First-principles data

## clean m-HfO₂(1̄11), ligand transfer O* + BBr3 → O-BBr2* + Br*, which hands Br to a top Hf atom (originally bonded to 6 O), 1.31 nm² slab cell
ωB97M-V//r²SCAN+rVV10 results
remark: not checked against measurements
adsorption energy before reaction (negative if bound): -3.32 eV
reaction energy (from the separated reactants to the product): -3.39 eV